{"compound": "Pb3Sn2S2Te3", "space_group": "R3m", "method": "PET-OMat-S (machine-learned potential)", "mean atomic volume [Å³ per atom]": 31}